Simulation summary

hexagonal Sc6PdSn2 [P-62m, no. 189] by r2SCAN (remark: metallic, and in good metals electrons carry most of the heat) → bulk-to-shear modulus ratio 2.19, compressional wave velocity 4.98 km s⁻¹, transverse wave speed cT 2.65 km s⁻¹, average sound velocity 2.96 km s⁻¹, T_Debye 312 K, theoretical minimum κL 0.71 W/m·K
AgGaCr4S8 [F-43m] by r2SCAN → bulk-to-shear modulus ratio 2.42, compressional wave velocity 5.83 km s⁻¹, transverse wave speed cT 3.01 km s⁻¹, average sound velocity 3.37 km s⁻¹, T_Debye 380 K, theoretical minimum κL 0.95 W/m·K
rhombohedral Ba2Pd3Au [R-3m, no. 166] by r2SCAN (remark: metallic, and in good metals electrons carry most of the heat) → bulk-to-shear modulus ratio 3.12, compressional wave velocity 3.37 km s⁻¹, transverse wave speed cT 1.60 km s⁻¹, average sound velocity 1.80 km s⁻¹, T_Debye 190 K, theoretical minimum κL 0.46 W/m·K
monoclinic Pd4Pt2Cu3 [C2/m, no. 12] by r2SCAN (remark: metallic, and in good metals electrons carry most of the heat) → bulk-to-shear modulus ratio 4.29, compressional wave velocity 4.34 km s⁻¹, transverse wave speed cT 1.83 km s⁻¹, average sound velocity 2.07 km s⁻¹, T_Debye 256 K, theoretical minimum κL 0.77 W/m·K
tetragonal YMg5 [P4/mmm, no. 123] by r2SCAN (remark: metallic, and in good metals electrons carry most of the heat) → bulk-to-shear modulus ratio 1.55, compressional wave velocity 5.60 km s⁻¹, transverse wave speed cT 3.30 km s⁻¹, average sound velocity 3.66 km s⁻¹, T_Debye 377 K, theoretical minimum κL 0.81 W/m·K
orthorhombic Y2Pt5Ga4 [Fmmm, no. 69] by r2SCAN (remark: metallic, and in good metals electrons carry most of the heat) → bulk-to-shear modulus ratio 2.69, compressional wave velocity 4.27 km s⁻¹, transverse wave speed cT 2.13 km s⁻¹, average sound velocity 2.39 km s⁻¹, T_Debye 269 K, theoretical minimum κL 0.68 W/m·K
tetragonal Nb4WMn5 [P4/mmm, no. 123] by r2SCAN (remark: metallic, and in good metals electrons carry most of the heat) → bulk-to-shear modulus ratio 2.24, compressional wave velocity 6.32 km s⁻¹, transverse wave speed cT 3.34 km s⁻¹, average sound velocity 3.74 km s⁻¹, T_Debye 462 K, theoretical minimum κL 1.2 W/m·K
triclinic C13H16N2S [P-1, no. 2] by r2SCAN+rVV10 → bulk-to-shear modulus ratio 2.08, compressional wave velocity 3.69 km s⁻¹, transverse wave speed cT 2.00 km s⁻¹, average sound velocity 2.23 km s⁻¹, T_Debye 315 K, theoretical minimum κL 0.96 W/m·K
tetragonal Cd2SiS4 [I-42m, no. 121] by r2SCAN+rVV10 → bulk-to-shear modulus ratio 2.65, compressional wave velocity 3.95 km s⁻¹, transverse wave speed cT 1.98 km s⁻¹, average sound velocity 2.22 km s⁻¹, T_Debye 229 K, theoretical minimum κL 0.53 W/m·K
hexagonal Co6RhPt [P-6m2, no. 187] by r2SCAN (remark: metallic, and in good metals electrons carry most of the heat) → bulk-to-shear modulus ratio 2.76, compressional wave velocity 5.45 km s⁻¹, transverse wave speed cT 2.69 km s⁻¹, average sound velocity 3.02 km s⁻¹, T_Debye 395 K, theoretical minimum κL 1.2 W/m·K
orthorhombic Zr2RhPd [Amm2, no. 38] by r2SCAN (remark: metallic, and in good metals electrons carry most of the heat) → bulk-to-shear modulus ratio 4.52, compressional wave velocity 4.80 km s⁻¹, transverse wave speed cT 1.98 km s⁻¹, average sound velocity 2.25 km s⁻¹, T_Debye 253 K, theoretical minimum κL 0.70 W/m·K
orthorhombic Y2CoPtSi4 [Amm2, no. 38] by r2SCAN (remark: metallic, and in good metals electrons carry most of the heat) → bulk-to-shear modulus ratio 2.40, compressional wave velocity 5.62 km s⁻¹, transverse wave speed cT 2.91 km s⁻¹, average sound velocity 3.26 km s⁻¹, T_Debye 377 K, theoretical minimum κL 0.96 W/m·K
LiSH·H2O [C2/m] by r2SCAN+rVV10 → bulk-to-shear modulus ratio 2.57, compressional wave velocity 5.00 km s⁻¹, transverse wave speed cT 2.53 km s⁻¹, average sound velocity 2.84 km s⁻¹, T_Debye 375 K, theoretical minimum κL 1.1 W/m·K
Ba3Rh4In4 [I-43m] by r2SCAN (remark: metallic, and in good metals electrons carry most of the heat) → bulk-to-shear modulus ratio 2.65, compressional wave velocity 3.76 km s⁻¹, transverse wave speed cT 1.89 km s⁻¹, average sound velocity 2.12 km s⁻¹, T_Debye 213 K, theoretical minimum κL 0.48 W/m·K
monoclinic La2RhSi2 [C2/m, no. 12] by r2SCAN (remark: metallic, and in good metals electrons carry most of the heat) → bulk-to-shear modulus ratio 2.82, compressional wave velocity 4.32 km s⁻¹, transverse wave speed cT 2.12 km s⁻¹, average sound velocity 2.38 km s⁻¹, T_Debye 248 K, theoretical minimum κL 0.58 W/m·K
Y4RuGa12 [Im-3m] by r2SCAN (remark: metallic, and in good metals electrons carry most of the heat) → bulk-to-shear modulus ratio 1.79, compressional wave velocity 4.77 km s⁻¹, transverse wave speed cT 2.70 km s⁻¹, average sound velocity 3.00 km s⁻¹, T_Debye 338 K, theoretical minimum κL 0.81 W/m·K
tetragonal Y4RuIr3 [I4/mmm, no. 139] by r2SCAN (remark: metallic, and in good metals electrons carry most of the heat) → bulk-to-shear modulus ratio 2.64, compressional wave velocity 4.34 km s⁻¹, transverse wave speed cT 2.18 km s⁻¹, average sound velocity 2.44 km s⁻¹, T_Debye 269 K, theoretical minimum κL 0.66 W/m·K
orthorhombic SrBiGaO4 [Cmcm, no. 63] by r2SCAN → bulk-to-shear modulus ratio 3.29, compressional wave velocity 4.29 km s⁻¹, transverse wave speed cT 2.00 km s⁻¹, average sound velocity 2.25 km s⁻¹, T_Debye 266 K, theoretical minimum κL 0.73 W/m·K
orthorhombic Sr2NiPdO5 [Cmc21, no. 36] by r2SCAN+U → bulk-to-shear modulus ratio 1.89, compressional wave velocity 4.99 km s⁻¹, transverse wave speed cT 2.78 km s⁻¹, average sound velocity 3.09 km s⁻¹, T_Debye 388 K, theoretical minimum κL 1.0 W/m·K
orthorhombic Mg2ZnSnF8 [Cmmm, no. 65] by r2SCAN → bulk-to-shear modulus ratio 3.19, compressional wave velocity 5.61 km s⁻¹, transverse wave speed cT 2.64 km s⁻¹, average sound velocity 2.97 km s⁻¹, T_Debye 377 K, theoretical minimum κL 1.1 W/m·K
orthorhombic MoPd4Cu [Pmmm, no. 47] by r2SCAN (remark: metallic, and in good metals electrons carry most of the heat) → bulk-to-shear modulus ratio 3.77, compressional wave velocity 4.94 km s⁻¹, transverse wave speed cT 2.19 km s⁻¹, average sound velocity 2.47 km s⁻¹, T_Debye 302 K, theoretical minimum κL 0.88 W/m·K
monoclinic Na4Ni7(PO4)6 [Cm, no. 8] by r2SCAN+U → bulk-to-shear modulus ratio 1.99, compressional wave velocity 6.16 km s⁻¹, transverse wave speed cT 3.38 km s⁻¹, average sound velocity 3.76 km s⁻¹, T_Debye 500 K, theoretical minimum κL 1.4 W/m·K
rhombohedral Zr3Co8Cu [R3m, no. 160] by r2SCAN (remark: metallic, and in good metals electrons carry most of the heat) → bulk-to-shear modulus ratio 4.29, compressional wave velocity 5.06 km s⁻¹, transverse wave speed cT 2.13 km s⁻¹, average sound velocity 2.41 km s⁻¹, T_Debye 303 K, theoretical minimum κL 0.92 W/m·K
monoclinic CuSi2P3 [Cc, no. 9] by r2SCAN → bulk-to-shear modulus ratio 1.59, compressional wave velocity 7.66 km s⁻¹, transverse wave speed cT 4.48 km s⁻¹, average sound velocity 4.97 km s⁻¹, T_Debye 566 K, theoretical minimum κL 1.4 W/m·K
tetragonal Ba4In2Se2S5 [P4/mbm, no. 127] by r2SCAN+rVV10 → bulk-to-shear modulus ratio 2.03, compressional wave velocity 3.61 km s⁻¹, transverse wave speed cT 1.97 km s⁻¹, average sound velocity 2.19 km s⁻¹, T_Debye 214 K, theoretical minimum κL 0.45 W/m·K
BaHfSi2O7 [C2] by r2SCAN → bulk-to-shear modulus ratio 2.17, compressional wave velocity 6.36 km s⁻¹, transverse wave speed cT 3.39 km s⁻¹, average sound velocity 3.79 km s⁻¹, T_Debye 476 K, theoretical minimum κL 1.3 W/m·K
monoclinic calcium metavanadate (CaV2O6) [C2/m, no. 12] by r2SCAN → bulk-to-shear modulus ratio 1.15, compressional wave velocity 4.86 km s⁻¹, transverse wave speed cT 3.08 km s⁻¹, average sound velocity 3.39 km s⁻¹, T_Debye 417 K, theoretical minimum κL 1.0 W/m·K
cubic MnIn12 [Im-3, no. 204] by r2SCAN (remark: metallic, and in good metals electrons carry most of the heat) → bulk-to-shear modulus ratio 3.69, compressional wave velocity 2.83 km s⁻¹, transverse wave speed cT 1.26 km s⁻¹, average sound velocity 1.43 km s⁻¹, T_Debye 145 K, theoretical minimum κL 0.35 W/m·K
tetragonal Fe5Ga2Si [I4/mmm, no. 139] by r2SCAN (remark: metallic, and in good metals electrons carry most of the heat) → bulk-to-shear modulus ratio 2.11, compressional wave velocity 5.77 km s⁻¹, transverse wave speed cT 3.11 km s⁻¹, average sound velocity 3.47 km s⁻¹, T_Debye 448 K, theoretical minimum κL 1.3 W/m·K
monoclinic V5Se2S6 [C2/m, no. 12] by r2SCAN → bulk-to-shear modulus ratio 1.47, compressional wave velocity 5.65 km s⁻¹, transverse wave speed cT 3.38 km s⁻¹, average sound velocity 3.74 km s⁻¹, T_Debye 423 K, theoretical minimum κL 1.0 W/m·K
orthorhombic V3Mo2Ru [Cmmm, no. 65] by r2SCAN (remark: metallic, and in good metals electrons carry most of the heat) → bulk-to-shear modulus ratio 2.43, compressional wave velocity 6.63 km s⁻¹, transverse wave speed cT 3.42 km s⁻¹, average sound velocity 3.83 km s⁻¹, T_Debye 473 K, theoretical minimum κL 1.3 W/m·K
tetragonal CaIn2Ga2 [I4/mmm, no. 139] by r2SCAN (remark: metallic, and in good metals electrons carry most of the heat) → bulk-to-shear modulus ratio 3.96, compressional wave velocity 3.46 km s⁻¹, transverse wave speed cT 1.50 km s⁻¹, average sound velocity 1.70 km s⁻¹, T_Debye 176 K, theoretical minimum κL 0.44 W/m·K